DFT results

compound	space group	case	theory	remark	result
H2HfS	Pmn21	-	GW (G0W0@HSE06)	-	calculated direct band gap 1.030 eV
CaIrLa2	R-3m	-	HSE	-	calculated electronic band gap 0.00 eV
SrSn2S3	P-3m1	-	PET-MAD-S 1.6 (machine-learned potential)	-	elastic stiffness constant C44 42.67 GPa; Poisson's ratio (Voigt–Reuss–Hill average) 0.260; longitudinal acoustic velocity (polycrystalline average) 4.587 km/s; speed of sound (shear waves, polycrystal) 2.613 km/s; θ_D from elastic constants 292.5 K
AsPRu	Pmn21	(001) in-plane biaxial strain of +2%	GGA-PBEsol	-	mean atomic volume 15.9 Å^3/atom
ordered In0.75Ga0.25Se0.75S0.25	R3m	at p = 1 GPa	r2SCAN+D3(BJ)	-	calculated direct band gap 0.896 eV
Ba2Bi3PZn4	C222	-	PET-MAD-S 1.6 (machine-learned potential)	doubtful: it relaxed to a cell whose proportions differ from the given one's by over 8%	mean atomic volume 26.3 Å^3/atom
Al4Ge4Sc3Y	Cm	-	N12	-	D(E) averaged from about 0.4 eV below to about 0.4 eV above E_F 0.334 states/eV per atom; ΔH_mix relative to ScAlGe (Cmcm) and YAlGe (Cmcm) 12.29 meV atom⁻¹
HfIrCu	Cmcm	-1.6% biaxial strain in the (010) plane	GGA-PBEsol	-	D(E) averaged from about 0.2 eV below to about 0.2 eV above E_F 0.548 states/eV per atom; E_strained − E_unstrained 7.726 meV atom⁻¹; mean in-plane stress σ_∥ (positive = tensile) -5.015 GPa
3R-niobium disulfide	-	(0001) in-plane biaxial strain of +0.5%	OFR2	-	D(E) averaged from about 0.2 eV below to about 0.2 eV above E_F 0.978 states/eV per atom; mean Fermi velocity ⟨v_F⟩ 2.081 10⁵ m/s
AgAl3As2Se2	P-4m2	-	PET-OMAD-S (machine-learned potential)	-	G_Hill 27.06 GPa; isotropic Young's modulus in the Voigt–Reuss–Hill (VRH) scheme 71.09 GPa; elastic stiffness constant C11 108.6 GPa; elastic stiffness constant C12 30.94 GPa; elastic stiffness constant C13 51.27 GPa; elastic stiffness constant C33 88.25 GPa
Cu2MgSi2Sr	P-3m1	using the SrMgPt2Si2 cell parameters	GGA-PBEsol	-	e-ph resistivity at 300 K (I ∥ ab) 16.94 micro-ohm cm; c-axis ρ_e-ph at 300 K 28.81 micro-ohm cm; electron-phonon coupling parameter 0.364; 300 K electron mean free path 8.437 nm
K4PdPtS4	Cm	-	revPBE0	-	incompressibility 34 GPa
MgAsTe	Pmn21	-	GGA-PBEsol	-	formation energy from the elements -0.29 eV atom⁻¹
Y2O2Te (yttrium oxytelluride)	I4/mmm	biaxially strained by +1.6% in the (110) plane, cell otherwise fixed	r²SCAN	-	E_strained − E_unstrained 5.610 meV atom⁻¹; mean in-plane stress σ_∥ (positive = tensile) 3.007 GPa
NiZr3	P4/mmm	-	OFR2	-	mean atomic volume 19.2 Å^3/atom
ordered Ge0.875Si0.125	Cm	[100], [010] shear strain component = +6.75%	Tersoff (force field)	without LO-TO splitting	highest phonon wavenumber at q = 0 (without LO–TO splitting) 426 cm-1